Calculated properties

Formula; Space group; Case; Method; Remark; Surface energy per unit area [J/m^2]
(100)-oriented Cs₂Te₃ surface; Immm, no. 71; 4.4-Å-thick slab; LDA; doubtful: it includes the strain energy of another functional's geometry; 0.22
WMoPt4; P4/mmm; (110) surface, 5.8 Å film; r2SCAN; -; 2.68